DFT results

When delafossite ScCuO<sub>2</sub> (space group No. 166) (+1.5% biaxial strain in the (11-20) plane) is calculated with optB88-vdW, the wavenumber of the lowest-lying optical phonon at the Brillouin zone centre (negative if imaginary) is 131.4 cm-1.
When trigonal ordered Hg<sub>0.25</sub>Mg<sub>0.75</sub>Se<sub>0.75</sub>Te<sub>0.25</sub> (space group No. 156) is calculated with PBEsol, the wavenumber of the lowest-lying optical phonon at the Brillouin zone centre (negative if imaginary) is 22.59 cm-1.
When monoclinic dicopper tin trisulfide (space group No. 9) (+1% uniaxial strain along [001]) is calculated with r²SCAN, the wavenumber of the lowest-lying optical phonon at the Brillouin zone centre (negative if imaginary) is 58.32 cm-1.
When hexagonal silver zinc aluminum silicide Ag<sub>2</sub>Zn<sub>4</sub>AlSi (space group No. 187) is calculated with PBEsol, the wavenumber of the lowest-lying optical phonon at the Brillouin zone centre (negative if imaginary) is -89.91 cm-1.